DFT results

Calculations on a C$_{S}$ center in stibnite diantimony trisulfide (at the 4c position, 3 × Sb at ⟨d⟩ = 2.72 Å) with DD-RSH-CAM yield a d$_{NN}$(C–S) at q = +6 of 1.63 Å, a C displacement from the ideal lattice site, charge state +6 of 2.69 Å, a d$_{NN}$(C–S) at q = +2 of 1.78 Å, a C displacement from the ideal lattice site, charge state +2 of 2.90 Å, a d$_{NN}$(C–S) at q = 0 of 1.80 Å and a C displacement from the ideal lattice site, charge state 0 of 1.24 Å. With r2SCAN+rVV10, we obtain for a C$_{Hf}$ center in CdI2-type hafnium(IV) sulfide a d$_{NN}$(C–S) at q = +2 of 1.73 Å, a C displacement from the ideal lattice site, charge state +2 of 1.42 Å, a d$_{NN}$(C–S) at q = 0 of 1.72 Å, a C displacement from the ideal lattice site, charge state 0 of 1.28 Å, a d$_{NN}$(C–S) at q = -2 of 1.79 Å and a C displacement from the ideal lattice site, charge state -2 of 1.51 Å.